Q: What does HSE06 hybrid DFT give for a neutral Pt vacancy defect in PtPd in P-6m2 (supercell of 36 atoms, under platinum-rich conditions) (remark: doubtful: it includes the strain energy of another functional's geometry)?
A: The defect formation enthalpy ΔHf is 1.48 eV.

Q: What does DFT (PBEsol) give for a neutral C vacancy (site 2 of 2) in Ti6TaAlC4 in P-6m2 (48-atom cell, from the pure elements)?
A: The defect formation enthalpy ΔHf is 2.08 eV.

Q: What does SevenNet-l3i5+D3(BJ) (machine-learned potential) give for a neutral Ge-on-Si antisite in ordered Sn0.25Ge0.25Si0.5O2 in P-4 (24-atom supercell, elemental reference states)?
A: The defect formation enthalpy ΔHf is 3.46 eV.

Task: estimate the r2SCAN meta-GGA result for the neutral O interstitial in PbSn3Se4 in Cmmm (32-atom supercell, elemental reference states).
Answer: defect formation enthalpy ΔHf -0.91 eV

Task: estimate the BEEF-vdW result for a neutral Mo-on-Ta antisite (site 2 of 3) in Hf2Ta3Mo3C8 in P1 (32-atom supercell, elemental reference states) (remark: doubtful: it includes the strain energy of another functional's geometry).
Answer: defect formation enthalpy ΔHf 1.48 eV

Q: What does HSE06 hybrid DFT give for a neutral Al vacancy defect (site 2 of 2) in ordered Ga0.25Al0.75As in I-42m (32-atom supercell, elemental reference states) (remark: doubtful: it includes the strain energy of another functional's geometry)?
A: The defect formation enthalpy ΔHf is 4.80 eV.

Task: estimate the SCAN+rVV10 result for a neutral As interstitial in InAl5PAs5 in P3m1 (48-atom cell, from the pure elements) (remark: doubtful: it includes the strain energy of another functional's geometry).
Answer: defect formation enthalpy ΔHf 2.94 eV

Q: What does HSE06 hybrid DFT give for a neutral I vacancy defect (site 1 of 2) in NaYIn2I6 in R3 (30-atom supercell, elemental reference states) (remark: doubtful: it includes the strain energy of another functional's geometry)?
A: The defect formation enthalpy ΔHf is 3.05 eV.

Task: estimate the HSE06 hybrid DFT result for a neutral W vacancy (next to 3 C and 3 N) in TiWCN in P3 (36-atom cell, from the pure elements) (remark: doubtful: it includes the strain energy of another functional's geometry).
Answer: defect formation enthalpy ΔHf 6.55 eV

Task: estimate the HSE06 hybrid DFT result for a neutral In interstitial in In4Al4As3Sb5 in Cm (32-atom cell, from the pure elements) (remark: doubtful: it includes the strain energy of another functional's geometry).
Answer: defect formation enthalpy ΔHf 3.15 eV

Q: What does DFT (PBEsol) give for a neutral Ca vacancy defect in calcium selenate in I41/a (24-atom supercell, elemental reference states)?
A: The defect formation enthalpy ΔHf is 11.10 eV.

Q: What does DFT (PBEsol) give for a neutral S vacancy defect (next to 1 Ag and 3 Cr) in Ag2Cr3TaS8 in R-3m (28-atom supercell, elemental reference states)?
A: The defect formation enthalpy ΔHf is 2.27 eV.

Q: What does HSE06 hybrid DFT give for a neutral In self-interstitial in ZrPdIn2 in P4/mmm (32-atom supercell, elemental reference states) (remark: doubtful: it includes the strain energy of another functional's geometry)?
A: The defect formation enthalpy ΔHf is 4.61 eV.

Q: What does r2SCAN meta-GGA give for a neutral Ti-on-Pd antisite (12-fold site) in TiPd5Si in P4/mmm (28-atom supercell, elemental reference states)?
A: The defect formation enthalpy ΔHf is 1.18 eV.

Task: estimate the HSE06 hybrid DFT result for a neutral Al vacancy (9-fold site) in CoAl5 in I4/mcm (24-atom cell, Al-rich) (remark: doubtful: it includes the strain energy of another functional's geometry).
Answer: defect formation enthalpy ΔHf 1.17 eV

Q: What does rVV10 give for a neutral S vacancy defect (next to 3 Ta) in HfTaS2Te2 in P3m1 (24-atom supercell, elemental reference states)?
A: The defect formation enthalpy ΔHf is 3.04 eV.